1. COOH adsorbed on Mo(110) precovered with 1.1 PhMe per nm², cell cross-section 1.75 nm^2: rev-vdW-DF2 smallest bond length between O of the adsorbate and Mo of the surface 2.20 Å, smallest bond length between C of the adsorbate and Mo of the surface 2.16 Å, adsorbate O–C bond length 1.37 Å, adsorbate O–H bond length 0.98 Å